Computed values

WCl6 (R-3) by DFT-HSE06 -> formation energy -0.89 eV per atom; vs lab value: formation enthalpy = -603.2 kJ/mol
MnBaO3 (No. 186) by B3LYP -> calculated band gap 4.17 eV
Rb3Ta2AsS11 (Cc) by optB86b-vdW -> calculated band gap 1.78 eV; vs lab value: optical gap = 2.21 eV (powder, electronic absorption spectroscopy)
chalcopyrite AlAgS2 by r2SCANh -> formation energy -0.95 eV per atom